compound & case & theory & remark & result \\
\hline
SiMe2(NMe2)2 adsorbed on amorphous SiO2 with 4.1 F per nm² & intact molecule, surface coverage 0.69 nm^-2 & r2SCAN+rVV10 & one small patch, and a learned potential made the glass; the surface is metastable, as it has a lower form & slab deformation energy 0.02 eV; E(adsorbate in adsorbed geometry) − E(relaxed free adsorbate) 0.07 eV; interaction energy (E$_{int}$) of the distorted fragments, adsorbate and surface -0.77 eV; nonlocal dispersion contribution to the adsorption energy -0.56 eV \\
WOF$_4$ bound to hydroxylated α-Al$_2$O$_3$(0001), areal density of bridging OH 15.3/nm² & intact molecule, surface coverage 0.73 nm^-2 & r2SCAN+rVV10 & - & slab deformation energy 0.65 eV; E(adsorbate in adsorbed geometry) − E(relaxed free adsorbate) 0.48 eV; interaction energy (E$_{int}$) of the distorted fragments, adsorbate and surface -2.56 eV; nonlocal dispersion contribution to the adsorption energy -0.35 eV; ΔZPE_ads 0.02 eV; highest normal-mode wavenumber of the adsorbate in the harmonic approximation 1049 cm⁻¹ \\
hexafluorobutadiene adsorbed on Si(111), with one H on each top Si atom & coverage 0.87 per nm², intact & r2SCAN+rVV10 & - & slab deformation energy 0.00 eV; E(adsorbate in adsorbed geometry) − E(relaxed free adsorbate) 0.00 eV; interaction energy (E$_{int}$) of the distorted fragments, adsorbate and surface -0.30 eV; nonlocal dispersion contribution to the adsorption energy -0.23 eV \\
atomic Cl adsorbed on amorphous Si3N4 with 4.3 F and 4.3 NH per nm² & coverage 0.86 per nm² & r2SCAN+rVV10 & one small patch, and a learned potential made the glass; the surface is metastable, as it has a lower form; a bond of the surface opens & slab deformation energy 3.25 eV; interaction energy (E$_{int}$) of the distorted fragments, adsorbate and surface -5.50 eV; nonlocal dispersion contribution to the adsorption energy -0.07 eV; ΔZPE_ads 0.04 eV; highest normal-mode wavenumber of the adsorbate in the harmonic approximation 611 cm⁻¹ \\
MoCl$_5$ on the bare ruthenium (0001) surface & intact molecule, surface coverage 0.99 nm^-2 & r2SCAN+rVV10 & - & slab deformation energy 0.29 eV; E(adsorbate in adsorbed geometry) − E(relaxed free adsorbate) 2.45 eV; interaction energy (E$_{int}$) of the distorted fragments, adsorbate and surface -8.69 eV; nonlocal dispersion contribution to the adsorption energy -0.96 eV; ΔZPE_ads 0.02 eV; highest normal-mode wavenumber of the adsorbate in the harmonic approximation 353 cm⁻¹ \\
MeOH adsorbed on TiN(111), with a full layer of NH in the places of the next N & intact molecule, surface coverage 1.08 nm^-2 & r2SCAN+rVV10 & an idealized termination & slab deformation energy 0.05 eV; E(adsorbate in adsorbed geometry) − E(relaxed free adsorbate) 0.00 eV; interaction energy (E$_{int}$) of the distorted fragments, adsorbate and surface -0.49 eV; nonlocal dispersion contribution to the adsorption energy -0.17 eV; ΔZPE_ads 0.04 eV; highest normal-mode wavenumber of the adsorbate in the harmonic approximation 3631 cm⁻¹ \\
Pt(MeCp)Me3 adsorbed on fluorinated monoclinic HfO2(001), with 7.6 bridging F per nm² & coverage 0.95 per nm², intact & r2SCAN+rVV10 & one of several forms of this termination; the surface is metastable, as it has a lower form & slab deformation energy 0.23 eV; E(adsorbate in adsorbed geometry) − E(relaxed free adsorbate) 0.14 eV; interaction energy (E$_{int}$) of the distorted fragments, adsorbate and surface -1.32 eV; nonlocal dispersion contribution to the adsorption energy -0.58 eV \\
SiH$_3$(OH) on the bare copper (111) surface & intact molecule, surface coverage 1.14 nm^-2 & r2SCAN+rVV10 & at best metastable, as a reacted form is lower in r2SCAN+rVV10 & slab deformation energy 0.07 eV; E(adsorbate in adsorbed geometry) − E(relaxed free adsorbate) 1.32 eV; interaction energy (E$_{int}$) of the distorted fragments, adsorbate and surface -2.16 eV; nonlocal dispersion contribution to the adsorption energy -0.30 eV; ΔZPE_ads -0.04 eV; highest normal-mode wavenumber of the adsorbate in the harmonic approximation 3745 cm⁻¹ \\